{"formula": "Cu5Se4Zn", "sg": "P-4, no. 81", "case": "(001) facet", "xc": "r2SCAN", "work function Φ [eV]": 5.15}